DFT results

Calculations on Zr on In's site next to interstitial O in bixbyite In2O3 (Ia-3) (charge -1, on the In site with 6 O at 2.13 to 2.23 Å, atom: Zr with 7 O at 2.02 to 2.37 Å, part of the defect) with PBEsol ΔSCF on r2SCAN geometries (remark: such values missed their lab check, which had only other elements) yield a ΔEB(Zr 3d) relative to Zr_In (q = +1) of -1.03 eV.
With ωB97X-D3(BJ), we obtain for an intermediate in the gas-phase exchange of ligands between Ta(CH3O)5 and AlCl3 to give Ta(CH3O)4Cl and Al(CH3O)Cl2 (singlet, with both the old and the new bonds) a distance between the Al and O atoms that become bonded in the reaction of 1.78 Å and a Mayer bond order of the Al–O bond formed in the reaction of 0.79.
With HSE, we obtain for Fe on La's site in hexagonal La2O3 (P-3m1) (charge +2, spin 7/2, about Cs symmetry) a total spin-up minus spin-down population of the Fe atoms of 4.19 electrons, a total spin-up minus spin-down population of the La atoms of 0.01 electrons and a total spin-up minus spin-down population of the O atoms of 2.79 electrons.
With r2SCAN+rVV10, we obtain for a free-standing (111) slab of polar orthorhombic (Pca21) HfO2 with 6 cation layers (polar axis c, with 1 × (OH⁻ added on the positive face and H⁺ added on the negative face), doped with 2 Y for Hf and 1 O vacancy per 45 Å² cell, dopants in the outermost cation layer at the polarization's positive face) (remark: this method missed its lab check; includes a lasting rearrangement of the host) a ΔE_seg of Y from the middle of the slab (favorable if < 0) of -1.314 eV per Y.
With HISS, we obtain for an O vacancy near the interface of amorphous La2O3 on amorphous SiO2 (0.8 Å into the amorphous La2O3 from interface 2, at a site bonded to 3 La + 1 Si, Fermi level at the VBM of amorphous La2O3, against O2 molecules) (remark: one site in one model; the defect moves or rebonds away from this site; not converged with the cell's size; not checked against measurements) a defect formation energy in charge state +1 of 3.36 eV.
With HISS, we obtain for Bi_Y in cubic Y2O3 (on the Y site with 6 O neighbours at a mean 2.28 Å, net spin 1 μB at charge -1 and 0 μB at charge -2, in a metastable form at charge -2) (remark: one charge is never the lowest (negative U); this method missed its lab check) a double acceptor level (−1/−2) above Ev of 5.22 eV and a double acceptor level (−1/−2) below Ec of 1.20 eV.
Calculations on the reaction of SiCl(CH3)3 with CH3SH to form Si(CH3)3(SCH3) and HCl in the gas phase with ωB97X-D3(BJ) yield a new Si–S bond length in the first product of 2.14 Å, a Mayer bond order of the new Si-S bond in the first product of 1.10, a charge on Si in the first product from Hirshfeld population analysis of 0.35 e, a distance between the newly bonded H and Cl atoms in the second product of 1.28 Å and a MBO of the newly formed H–Cl bond in product 2 of 0.99.
Calculations on zinc interstitial in amorphous HfO2 (charge +2, Fermi level at mid-gap, mean over cells' lowest sites) with PBEsol on r2SCAN geometries (remark: not checked against measurements; a learned potential made the glass; the glass settled further in some cells) yield a solution energy with respect to elemental bulk Zn of -0.20 eV and a solution energy (atomic Zn reference) of -1.78 eV.